Relaxed structures from a DFT study of chd adsorbed on Mo(110) precovered with 3.6 N(CH3)2 per nm²

They can include metastable forms and reference structures, such as a clean host or a free molecule. Learned potentials proposed many of the starting structures, and made any amorphous part.

A slab (C14H32Mo64N4), relaxed in rev-vdW-DF2 with the first 32 atoms held:
114
Lattice="10.9074 0 0 -3.6358 10.2836 0 0 0 25" pbc="T T F"
Mo 0 0 6
Mo 2.727 0 6
Mo 5.454 0 6
Mo 8.181 0 6
Mo -0.909 2.571 6
Mo 1.818 2.571 6
Mo 4.545 2.571 6
Mo 7.272 2.571 6
Mo -1.818 5.142 6
Mo 0.909 5.142 6
Mo 3.636 5.142 6
Mo 6.363 5.142 6
Mo -2.727 7.713 6
Mo 0 7.713 6
Mo 2.727 7.713 6
Mo 5.454 7.713 6
Mo 0.909 1.285 8.226
Mo 3.636 1.285 8.226
Mo 6.363 1.285 8.226
Mo 9.089 1.285 8.226
Mo 0 3.856 8.226
Mo 2.727 3.856 8.226
Mo 5.454 3.856 8.226
Mo 8.181 3.856 8.226
Mo -0.909 6.427 8.226
Mo 1.818 6.427 8.226
Mo 4.545 6.427 8.226
Mo 7.272 6.427 8.226
Mo -1.818 8.998 8.226
Mo 0.909 8.998 8.226
Mo 3.636 8.998 8.226
Mo 6.363 8.998 8.226
Mo 1.828 2.582 10.45
Mo 7.285 2.555 10.45
Mo 3.622 5.143 10.421
Mo 6.338 5.154 10.447
Mo -0.004 7.702 10.44
Mo 2.717 0.005 10.473
Mo 8.179 0.012 10.463
Mo 10.894 0.009 10.46
Mo -0.884 2.572 10.467
Mo 4.553 2.555 10.456
Mo 0.911 5.143 10.456
Mo 9.071 5.167 10.487
Mo -2.708 7.696 10.485
Mo 2.731 7.72 10.477
Mo 5.466 7.703 10.499
Mo 1.809 10.275 10.473
Mo 5.472 3.873 12.512
Mo 8.155 3.89 12.543
Mo 1.799 6.4 12.522
Mo -1.778 8.979 12.512
Mo 6.306 9.04 12.546
Mo -0.044 3.802 12.628
Mo 2.781 3.851 12.647
Mo 3.696 1.315 12.659
Mo 6.427 1.327 12.672
Mo 9.052 1.257 12.666
Mo -0.893 6.38 12.689
Mo 4.605 6.466 12.654
Mo 3.544 8.926 12.688
Mo 0.916 9.01 12.67
Mo 0.883 1.321 12.751
Mo 7.307 6.392 12.896
H 2.546 4.648 14.387
N 7.81 1.469 14.479
N 5.765 6.433 14.512
N -2.027 6.745 14.521
N 2.071 8.727 14.507
H -2.375 8.884 14.532
H 7.497 3.59 14.65
H 2.431 6.603 14.553
C 3.176 2.455 14.699
C 2.367 1.238 14.777
C 0.306 2.591 14.777
C 0.936 1.272 14.919
H 5.383 4.357 14.851
H 6.148 8.511 14.851
H 2.867 0.328 15.108
H 4.191 2.342 15.102
H -0.746 2.556 15.078
C 2.522 3.75 15.141
H 4.362 9.721 15.058
H 5.466 0.452 15.167
H 9.214 4.771 15.2
C 2.054 7.437 15.197
C -1.917 8.064 15.15
C 7.643 2.683 15.276
H 0.436 0.454 15.444
C 5.563 5.294 15.411
C 5.808 7.604 15.389
H -0.871 8.305 15.406
C 8.194 0.438 15.458
H 0.609 4.633 15.506
C 1.734 9.71 15.55
C 1.076 3.64 15.586
C -1.778 5.784 15.603
H 1.054 7.184 15.598
H 9.268 0.514 15.717
H 4.815 7.829 15.822
H 6.733 2.615 15.91
H 3.14 4.205 15.93
H 0.699 9.563 15.915
H 8.5 2.855 15.958
H 6.431 5.131 16.077
H 4.681 5.472 16.056
H -0.835 6.026 16.132
H 2.767 7.429 16.05
H -2.506 8.124 16.087
H 6.505 7.434 16.233
H 7.632 0.565 16.401
H 8.323 5.817 16.364
H 2.387 9.582 16.433
H 1.044 3.345 16.657

A slab (C14H32Mo64N4), relaxed in rev-vdW-DF2 with the first 32 atoms held:
114
Lattice="10.9074 0 0 -3.6358 10.2836 0 0 0 25" pbc="T T F"
Mo 0 0 6
Mo 2.727 0 6
Mo 5.454 0 6
Mo 8.181 0 6
Mo -0.909 2.571 6
Mo 1.818 2.571 6
Mo 4.545 2.571 6
Mo 7.272 2.571 6
Mo -1.818 5.142 6
Mo 0.909 5.142 6
Mo 3.636 5.142 6
Mo 6.363 5.142 6
Mo -2.727 7.713 6
Mo 0 7.713 6
Mo 2.727 7.713 6
Mo 5.454 7.713 6
Mo 0.909 1.285 8.226
Mo 3.636 1.285 8.226
Mo 6.363 1.285 8.226
Mo 9.089 1.285 8.226
Mo 0 3.856 8.226
Mo 2.727 3.856 8.226
Mo 5.454 3.856 8.226
Mo 8.181 3.856 8.226
Mo -0.909 6.427 8.226
Mo 1.818 6.427 8.226
Mo 4.545 6.427 8.226
Mo 7.272 6.427 8.226
Mo -1.818 8.998 8.226
Mo 0.909 8.998 8.226
Mo 3.636 8.998 8.226
Mo 6.363 8.998 8.226
Mo 5.425 -0.001 10.424
Mo 7.264 2.565 10.418
Mo -0.895 10.269 10.449
Mo 8.195 0.007 10.456
Mo 10.889 0.014 10.451
Mo 1.83 2.566 10.47
Mo 4.499 2.584 10.48
Mo 9.98 2.588 10.485
Mo 0.965 5.112 10.51
Mo 6.391 5.121 10.465
Mo -1.822 5.158 10.468
Mo 3.594 5.159 10.487
Mo 0.043 7.685 10.479
Mo 2.708 7.728 10.461
Mo 5.476 7.708 10.468
Mo 8.162 7.716 10.467
Mo 0.888 1.301 12.533
Mo 6.359 1.298 12.519
Mo -0.864 6.412 12.531
Mo 4.532 6.434 12.538
Mo -1.788 8.983 12.515
Mo 3.66 8.992 12.528
Mo 9.08 1.283 12.647
Mo -0.004 3.863 12.617
Mo 5.422 3.924 12.562
Mo 3.685 1.264 12.678
Mo 0.876 9.007 12.671
Mo 6.335 9.016 12.677
Mo 8.204 3.929 12.778
Mo 7.274 6.505 12.752
Mo 2.756 3.805 12.935
Mo 1.874 6.462 12.958
C 7.48 2.205 14.437
N 2.984 2.11 14.55
C 6.913 3.572 14.527
N 6.933 7.968 14.488
N 1.485 8.092 14.54
H 6.637 1.452 14.562
H 0.834 1.72 14.554
N 2.478 5.137 14.628
H -1.905 8.57 14.626
H 5.821 3.721 14.701
H 3.451 9.032 14.662
H 9.434 1.192 14.772
C 7.795 4.688 14.781
H 4.513 5.726 14.807
C 9.181 4.277 14.929
H 0.662 4.16 15.042
H 4.921 7.627 14.995
C 1.778 1.521 15.136
H 7.39 5.657 15.104
H -1.06 5.114 15.156
H -0.335 7.2 15.152
H 1.907 0.442 15.308
C 8.661 1.823 15.322
C -2.792 8.334 15.255
C 2.546 8.796 15.268
H 4.946 2.382 15.352
C 3.647 5.468 15.442
C 5.872 7.829 15.49
C 0.433 7.881 15.543
C 3.965 2.011 15.644
C 1.463 4.681 15.578
H 2.175 9.764 15.659
H -0.051 8.837 15.826
C 9.357 3.072 15.861
H -2.46 7.503 15.914
H -2.994 9.211 15.9
H 4.084 0.954 15.955
H 8.342 1.145 16.136
H 1.534 1.984 16.114
H -0.492 2.856 16.054
H 3.962 4.607 16.06
H 3.433 6.306 16.13
H 2.918 8.204 16.129
H 5.764 8.762 16.081
H 1.019 5.509 16.154
H 6.095 7.007 16.207
H 1.907 3.978 16.305
H 3.623 2.57 16.539
H 0.856 7.449 16.472
H 8.91 3.331 16.842

A slab (C14H32Mo64N4), relaxed in rev-vdW-DF2 with the first 32 atoms held:
114
Lattice="10.9074 0 0 -3.6358 10.2836 0 0 0 25" pbc="T T F"
Mo 0 0 6
Mo 2.727 0 6
Mo 5.454 0 6
Mo 8.181 0 6
Mo -0.909 2.571 6
Mo 1.818 2.571 6
Mo 4.545 2.571 6
Mo 7.272 2.571 6
Mo -1.818 5.142 6
Mo 0.909 5.142 6
Mo 3.636 5.142 6
Mo 6.363 5.142 6
Mo -2.727 7.713 6
Mo 0 7.713 6
Mo 2.727 7.713 6
Mo 5.454 7.713 6
Mo 0.909 1.285 8.226
Mo 3.636 1.285 8.226
Mo 6.363 1.285 8.226
Mo 9.089 1.285 8.226
Mo 0 3.856 8.226
Mo 2.727 3.856 8.226
Mo 5.454 3.856 8.226
Mo 8.181 3.856 8.226
Mo -0.909 6.427 8.226
Mo 1.818 6.427 8.226
Mo 4.545 6.427 8.226
Mo 7.272 6.427 8.226
Mo -1.818 8.998 8.226
Mo 0.909 8.998 8.226
Mo 3.636 8.998 8.226
Mo 6.363 8.998 8.226
Mo 4.521 2.562 10.437
Mo 3.638 5.134 10.447
Mo 5.453 7.706 10.447
Mo 8.17 7.718 10.411
Mo 4.543 10.281 10.438
Mo 0.006 0.007 10.474
Mo 1.815 2.585 10.459
Mo 7.266 2.581 10.473
Mo 9.995 2.567 10.473
Mo 0.911 5.132 10.464
Mo 6.349 5.142 10.453
Mo 9.078 5.137 10.483
Mo -0.024 7.718 10.454
Mo 2.715 7.729 10.492
Mo -0.896 10.269 10.495
Mo 1.839 10.268 10.477
Mo 3.577 1.313 12.542
Mo 6.389 1.278 12.533
Mo 1.808 6.459 12.545
Mo 6.359 8.99 12.508
Mo 8.245 3.819 12.635
Mo -0.932 6.446 12.552
Mo 0.829 1.221 12.678
Mo 9.097 1.295 12.674
Mo 2.714 3.834 12.65
Mo 5.419 3.849 12.665
Mo 0.054 3.902 12.682
Mo 4.594 6.407 12.675
Mo 7.27 6.419 12.693
Mo -1.749 9.023 12.653
Mo 3.641 8.987 12.662
Mo 0.956 8.963 12.892
N 10.309 0.941 14.476
N 1.488 4.043 14.458
N -0.579 8.991 14.511
H 7.04 9.08 14.465
N 2.554 9.309 14.521
H 5.837 1.165 14.563
H 7.957 3.381 14.644
H 1.195 6.171 14.617
C 5.825 6.357 14.696
C 5.081 5.108 14.753
H -0.917 6.9 14.85
H 3.432 0.785 14.857
C 5.789 3.834 14.87
C 7.287 6.294 14.905
H 1.688 2.015 15.04
H 5.313 7.255 15.065
C 6.648 9.909 15.119
C 6.295 0.336 15.166
H -0.81 2.927 15.217
H 4.068 5.147 15.159
C 1.376 5.268 15.243
H 2.932 7.326 15.151
H 7.681 7.264 15.226
H 5.158 3.054 15.316
H 7.341 0.582 15.419
C 1.89 3.017 15.435
C 7.214 3.827 15.387
C -0.724 7.84 15.405
C -0.539 10.159 15.393
H 5.648 9.652 15.514
C 10.011 1.888 15.565
C 2.861 8.333 15.575
H 2.97 3.093 15.674
H 2.104 0.095 15.831
C 7.726 5.185 15.84
H 0.501 5.222 15.924
H 8.827 5.158 15.926
H 2.272 5.44 15.872
H 8.988 1.73 15.953
H 0.176 7.685 16.027
H 7.361 9.868 15.971
H 5.709 0.382 16.107
H -1.58 7.985 16.093
H 3.83 8.568 16.061
H 7.306 3.093 16.211
H 0.162 9.991 16.233
H -0.211 1.726 16.417
H 1.341 3.147 16.386
H 2.094 8.346 16.375
H 7.328 5.39 16.858

A slab (C14H32Mo64N4), relaxed in rev-vdW-DF2 with the first 32 atoms held:
114
Lattice="10.9074 0 0 -3.6358 10.2836 0 0 0 25" pbc="T T F"
Mo 0 0 6
Mo 2.727 0 6
Mo 5.454 0 6
Mo 8.181 0 6
Mo -0.909 2.571 6
Mo 1.818 2.571 6
Mo 4.545 2.571 6
Mo 7.272 2.571 6
Mo -1.818 5.142 6
Mo 0.909 5.142 6
Mo 3.636 5.142 6
Mo 6.363 5.142 6
Mo -2.727 7.713 6
Mo 0 7.713 6
Mo 2.727 7.713 6
Mo 5.454 7.713 6
Mo 0.909 1.285 8.226
Mo 3.636 1.285 8.226
Mo 6.363 1.285 8.226
Mo 9.089 1.285 8.226
Mo 0 3.856 8.226
Mo 2.727 3.856 8.226
Mo 5.454 3.856 8.226
Mo 8.181 3.856 8.226
Mo -0.909 6.427 8.226
Mo 1.818 6.427 8.226
Mo 4.545 6.427 8.226
Mo 7.272 6.427 8.226
Mo -1.818 8.998 8.226
Mo 0.909 8.998 8.226
Mo 3.636 8.998 8.226
Mo 6.363 8.998 8.226
Mo 1.829 2.582 10.45
Mo 3.622 5.143 10.421
Mo 6.338 5.153 10.447
Mo -0.003 7.703 10.441
Mo 2.717 0.005 10.473
Mo 8.179 0.012 10.463
Mo 10.895 0.009 10.46
Mo -0.884 2.571 10.467
Mo 4.553 2.555 10.456
Mo 7.285 2.555 10.45
Mo 0.911 5.143 10.455
Mo 9.071 5.167 10.487
Mo -2.708 7.695 10.485
Mo 2.731 7.721 10.477
Mo 5.466 7.703 10.499
Mo 1.809 10.276 10.473
Mo 5.473 3.874 12.512
Mo 8.155 3.891 12.543
Mo 1.799 6.401 12.522
Mo -1.778 8.979 12.512
Mo 6.307 9.04 12.546
Mo -0.044 3.802 12.628
Mo 2.782 3.852 12.647
Mo 3.697 1.315 12.66
Mo 6.427 1.327 12.672
Mo 9.052 1.256 12.666
Mo -0.893 6.38 12.689
Mo 4.605 6.466 12.654
Mo 3.545 8.926 12.688
Mo 0.916 9.011 12.67
Mo 0.884 1.321 12.751
Mo 7.308 6.392 12.896
H 2.547 4.651 14.386
N 7.811 1.468 14.478
N 5.766 6.435 14.512
N -2.026 6.749 14.52
N 2.071 8.727 14.507
H -2.37 8.889 14.53
H 7.498 3.589 14.65
H 2.428 6.602 14.554
C 3.178 2.46 14.698
C 2.371 1.241 14.778
C 0.307 2.591 14.775
H 6.149 8.514 14.847
C 0.94 1.273 14.919
H 5.381 4.36 14.853
H 2.873 0.332 15.109
H 4.193 2.35 15.101
H -0.744 2.554 15.077
C 2.522 3.754 15.14
C -1.914 8.069 15.148
H 4.361 9.72 15.057
H 5.465 0.453 15.166
H 9.211 4.774 15.2
C 2.055 7.438 15.198
C 7.646 2.682 15.276
H 0.441 0.454 15.444
C 5.565 5.297 15.412
C 5.81 7.607 15.387
H -0.868 8.307 15.405
C 8.199 0.436 15.455
H 0.607 4.634 15.5
C 1.076 3.643 15.582
C -1.778 5.788 15.602
H 1.056 7.187 15.603
C 1.737 9.711 15.55
H 9.275 0.509 15.708
H 4.817 7.833 15.82
H 6.739 2.614 15.912
H 3.139 4.21 15.93
H 0.703 9.562 15.919
H 8.505 2.855 15.955
H 2.771 7.43 16.049
H 6.433 5.132 16.076
H 4.684 5.477 16.059
H -0.832 6.028 16.128
H -2.505 8.13 16.085
H 6.507 7.44 16.231
H 7.643 0.566 16.402
H 8.326 5.824 16.366
H 2.394 9.586 16.431
H 1.041 3.351 16.654

A slab (C8H24Mo64N4), relaxed in rev-vdW-DF2 with the first 32 atoms held:
100
Lattice="10.9074 0 0 -3.6358 10.2836 0 0 0 25" pbc="T T F"
Mo 0 0 6
Mo 2.727 0 6
Mo 5.454 0 6
Mo 8.181 0 6
Mo -0.909 2.571 6
Mo 1.818 2.571 6
Mo 4.545 2.571 6
Mo 7.272 2.571 6
Mo -1.818 5.142 6
Mo 0.909 5.142 6
Mo 3.636 5.142 6
Mo 6.363 5.142 6
Mo -2.727 7.713 6
Mo 0 7.713 6
Mo 2.727 7.713 6
Mo 5.454 7.713 6
Mo 0.909 1.285 8.226
Mo 3.636 1.285 8.226
Mo 6.363 1.285 8.226
Mo 9.089 1.285 8.226
Mo 0 3.856 8.226
Mo 2.727 3.856 8.226
Mo 5.454 3.856 8.226
Mo 8.181 3.856 8.226
Mo -0.909 6.427 8.226
Mo 1.818 6.427 8.226
Mo 4.545 6.427 8.226
Mo 7.272 6.427 8.226
Mo -1.818 8.998 8.226
Mo 0.909 8.998 8.226
Mo 3.636 8.998 8.226
Mo 6.363 8.998 8.226
Mo 3.647 5.147 10.45
Mo -0.027 7.724 10.445
Mo 5.439 7.717 10.447
Mo 8.165 7.707 10.429
Mo 0.002 0.003 10.476
Mo -0.902 2.559 10.47
Mo 1.818 2.58 10.457
Mo 4.534 2.578 10.451
Mo 7.284 2.574 10.458
Mo -1.809 5.119 10.466
Mo 0.921 5.128 10.476
Mo 6.361 5.138 10.462
Mo 2.699 7.744 10.484
Mo -0.899 10.269 10.494
Mo 1.835 10.276 10.479
Mo 4.542 10.277 10.456
Mo 3.568 1.332 12.549
Mo -0.947 6.44 12.55
Mo 1.808 6.466 12.548
Mo 6.381 1.318 12.554
Mo 5.425 3.886 12.592
Mo 8.241 3.858 12.598
Mo 4.547 6.413 12.585
Mo 7.257 6.414 12.575
Mo 6.369 8.945 12.559
Mo 0.827 1.224 12.689
Mo 9.083 1.318 12.659
Mo 2.756 3.828 12.687
Mo 0.065 3.911 12.685
Mo -1.778 9.021 12.665
Mo 3.639 8.987 12.674
Mo 0.945 8.941 12.891
N 10.247 1.035 14.471
N 1.514 4.022 14.463
N -0.619 8.895 14.506
N 2.528 9.313 14.508
H 5.774 1.177 14.578
H 1.295 6.162 14.634
H 6.945 9.166 14.579
H -0.912 6.763 14.763
H 3.377 0.667 14.937
H 1.633 1.98 15.044
H -0.86 3.069 15.102
H 3.05 7.346 15.107
C 6.223 0.335 15.176
C 1.518 5.256 15.246
C 6.563 10.037 15.181
C -0.867 7.712 15.341
C 1.872 2.974 15.438
C -0.604 10.028 15.437
H 7.254 0.594 15.469
C 9.878 2.051 15.483
C 2.85 8.325 15.554
H 5.552 9.804 15.561
H 2.953 3.011 15.674
H 8.809 1.971 15.756
H 2.485 5.4 15.761
H -1.839 7.799 15.864
H -1.606 10.23 15.859
H 0.712 5.24 16.01
H 5.604 0.353 16.093
H -0.074 7.578 16.102
H 3.758 8.628 16.11
H 7.253 10.037 16.051
H 2.026 8.236 16.29
H 0.076 9.822 16.286
H -0.443 1.904 16.409
H 1.321 3.125 16.386
